DFT results

PET-OMAD-S (machine-learned potential) predicts that AlGaO3 (C2/c) (+1.6% biaxial strain in the (001) plane, other dimensions held) has an energy difference ΔE with respect to the unstrained lattice of 6.648 meV atom⁻¹ and an average in-plane stress (tensile positive) of 6.453 GPa.